Simulation summary

DFT (LDA) gives Rb2AsI5 (space group No. 107) an energy of formation of -1.19 eV/atom.